Crystal & Space group & System & Functional & Result \\
\hline
AgCo & P3m1 & (112̄0) facet, d_slab = 4.0 Å & DFT-PBEsol & workfunction 4.43 eV \\
Mg3Y3Ir2Al & P31m & Pd substituting for Ir, 1 in 6 & PET-OMat-S (machine-learned potential) & ΔE_sub -0.20 eV \\